First-principles data

gaseous La(iPr-fmd)2, name: bis(N,N'-diisopropylformamidinato)lanthanum; binary-encounter-Bethe (BEB) theory on G0W0 levels//ωB97X-D3(BJ) (remark: not checked against measurements); total ionisation cross section σ_ion for 8 eV electrons 3.05 Å²; total ionisation cross section σ_ion for 10 eV electrons 4.79 Å²; total ionisation cross section σ_ion for 12 eV electrons 6.94 Å²; total ionisation cross section σ_ion for 15 eV electrons 12.7 Å²; total ionisation cross section σ_ion for 20 eV electrons 24.4 Å²; total ionisation cross section σ_ion for 30 eV electrons 41.1 Å²
gaseous AlMe(PH3), name: methyl(phosphine)aluminium; binary-encounter-Bethe (BEB) theory on G0W0 levels//ωB97X-D3(BJ) (remark: not checked against measurements); total ionisation cross section σ_ion for 8 eV electrons 0.345 Å²; total ionisation cross section σ_ion for 10 eV electrons 1.25 Å²; total ionisation cross section σ_ion for 12 eV electrons 2.24 Å²; total ionisation cross section σ_ion for 15 eV electrons 4.09 Å²; total ionisation cross section σ_ion for 20 eV electrons 7.26 Å²; total ionisation cross section σ_ion for 30 eV electrons 10.9 Å²
gaseous Ni(OH)(iPr-amd), name: (N,N'-diisopropylacetamidinato)(hydroxo)nickel; binary-encounter-Bethe (BEB) theory on G0W0 levels//ωB97X-D3(BJ) (remark: not checked against measurements); total ionisation cross section σ_ion for 8 eV electrons 0.0267 Å²; total ionisation cross section σ_ion for 10 eV electrons 0.398 Å²; total ionisation cross section σ_ion for 12 eV electrons 1.28 Å²; total ionisation cross section σ_ion for 15 eV electrons 3.97 Å²; total ionisation cross section σ_ion for 20 eV electrons 10.3 Å²; total ionisation cross section σ_ion for 30 eV electrons 20.0 Å²
gaseous Cr(OH), name: hydroxochromium; binary-encounter-Bethe (BEB) theory on G0W0 levels//ωB97X-D3(BJ) (remark: not checked against measurements); total ionisation cross section σ_ion for 8 eV electrons 0.0428 Å²; total ionisation cross section σ_ion for 10 eV electrons 0.394 Å²; total ionisation cross section σ_ion for 12 eV electrons 0.983 Å²; total ionisation cross section σ_ion for 15 eV electrons 1.95 Å²; total ionisation cross section σ_ion for 20 eV electrons 3.36 Å²; total ionisation cross section σ_ion for 30 eV electrons 5.08 Å²
gaseous MnCp2, name: bis(cyclopentadienyl)manganese; binary-encounter-Bethe (BEB) theory on Hartree-Fock orbitals with an ωB97M-V threshold (remark: not checked against measurements; its ionization threshold is unsure; a ground state's spin is unsure); total ionisation cross section σ_ion for 8 eV electrons 0.101 Å²; total ionisation cross section σ_ion for 10 eV electrons 0.764 Å²; total ionisation cross section σ_ion for 12 eV electrons 2.14 Å²; total ionisation cross section σ_ion for 15 eV electrons 4.29 Å²; total ionisation cross section σ_ion for 20 eV electrons 9.14 Å²
gaseous MgI, name: magnesium monoiodide; binary-encounter-Bethe (BEB) theory on G0W0 levels//ωB97X-D3(BJ) (remark: not checked against measurements); total ionisation cross section σ_ion for 8 eV electrons 0.0767 Å²; total ionisation cross section σ_ion for 10 eV electrons 0.837 Å²; total ionisation cross section σ_ion for 12 eV electrons 2.45 Å²; total ionisation cross section σ_ion for 15 eV electrons 4.63 Å²; total ionisation cross section σ_ion for 20 eV electrons 6.98 Å²; total ionisation cross section σ_ion for 30 eV electrons 9.20 Å²